Computed values

## Au at the Σ13 symmetric tilt grain boundary of bcc Mo with boundary plane (431) and tilt axis [-111], one solute per 1.01 nm² of GB, occupying the Mo site that is most compressed
r²SCAN results
remark: this method missed its lab check
segregation energy from a substitutional site in bulk Mo (negative if bound): -0.80 eV

## Fe at the Mo(110)/TiN(111) coincidence interface with Ti-terminated TiN, substituting on the most compressed Mo site, one solute atom per 0.98 nm², matched at 14:13 surface cells, rotated by 0.8°, TiN strained by 0.2% and -2.7%
r²SCAN results
remark: not checked against measurements; an idealized interface, with no sites tried inside the TiN
segregation energy from a substitutional site in bulk Mo (negative if bound): 0.12 eV